Zn<sub>4</sub>RbP<sub>2</sub>As (P4/mmm, no. 123) | r²SCAN+SOC | mean atomic volume: 21.3 Å^3/atom